Calculated properties

Crystal & Theory & Remark & Result \\
\hline
reaction MoCp(CO)* → Mo(Cp)* + CO* on Mo(321) & harmonic transition-state theory on r2SCAN+rVV10//rev-vdW-DF2 & the same calculation in rev-vdW-DF2 missed its lab check on barriers; the barrier may be far too high, as the path may not begin at the reactant's lowest pose & log10 of the forward rate coefficient in s⁻¹ at 200 °C 5.4; log10 of the forward rate coefficient in s⁻¹ at 300 °C 6.6; log10 of the forward rate coefficient in s⁻¹ at 400 °C 7.5; base-10 logarithm of the per-site reverse rate constant in s⁻¹ at 300 °C and unit coverages 10.1 \\
the reaction HfNI* → HfN* + I* on Hf/N-terminated HfN(100) & harmonic transition-state theory on r2SCAN+rVV10//rev-vdW-DF2 & the same calculation in rev-vdW-DF2 missed its lab check on barriers; the program warned about an electronic state; the saddle has no imaginary mode on a rigid slab; the saddle is mainly another motion than the bond's breaking & log10 of the forward rate coefficient in s⁻¹ at 200 °C 6.5; log10 of the forward rate coefficient in s⁻¹ at 300 °C 7.6; log10 of the forward rate coefficient in s⁻¹ at 400 °C 8.3; base-10 logarithm of the per-site reverse rate constant in s⁻¹ at 300 °C and unit coverages 10.5 \\
Al(CH3)3Cl(a) + Rh(PF3)2(a) → Rh(CH3)(PF3)2(a) + Al(CH3)2Cl(a) on a Rh(111) surface & harmonic transition-state theory on r2SCAN+rVV10//rev-vdW-DF2 & the same calculation in rev-vdW-DF2 missed its lab check on barriers; a pose with a barely broken bond is lower; a lower path, on which other bonds change too, may exist; only an estimate, as no saddle converged; the slab's lower magnetic state isn't used & log₁₀(k1/s⁻¹), forward step, per site with θ = 1 for each adsorbed reactant, T = 200 °C 10.4; log₁₀(k1/s⁻¹), forward step, per site with θ = 1 for each adsorbed reactant, T = 300 °C 10.5; log₁₀(k1/s⁻¹), forward step, per site with θ = 1 for each adsorbed reactant, T = 400 °C 10.7 \\
CH2C(O)CHC(C)O(ads) → CH2C(CH)O(ads) + CCO(ads) on Ru(0001) & harmonic transition-state theory on rev-vdW-DF2 & this method missed its lab check on barriers & log10 of the forward rate coefficient in s⁻¹ at 200 °C 5.1; log10 of the forward rate coefficient in s⁻¹ at 300 °C 6.7; log10 of the forward rate coefficient in s⁻¹ at 400 °C 7.9; base-10 logarithm of the per-site reverse rate constant in s⁻¹ at 300 °C and unit coverages 5.4 \\